According to r2SCAN meta-GGA, the (111) surface of Ni3Cu [Pm-3m] (ending in Ni3Cu over Ni3Cu) has a workfunction of 4.95 eV.
According to r2SCAN meta-GGA, the (011) surface plane of TiRuSi [Ima2] (top layer 2 Ru, then 2 Si and 2 Ti) has a workfunction of 4.31 eV.
At the r2SCAN meta-GGA level, the (100) surface of Ca2Ir2O7 [Fd-3m] (ending in 2 O (out of 5 O) over O) shows a workfunction of 4.82 eV.
According to r2SCAN meta-GGA, the (001) surface plane of FeNiRh4Al2 [P4/mmm] (top layer NiAl, then 2 Rh) has a workfunction of 3.89 eV.
According to r2SCAN meta-GGA, the (001) surface of Y5Rh2O12 [C2/m] (ending in YO2 over 2 O) has a workfunction of 5.00 eV.
According to r2SCAN meta-GGA, the (010) surface plane of Sc2Mo3Si4 [Pnma] (top layer Si, then Sc) has a workfunction of 4.44 eV.
According to r2SCAN meta-GGA, the (101) surface plane of MgVRhIr [P4mm] (top layer half a layer of Mg, then Rh) has a workfunction of 4.09 eV.
At the r2SCAN meta-GGA level, the (001) surface plane of Sc3RuSi3 [Pnma] (top layer Si, then Sc) shows a workfunction of 3.54 eV.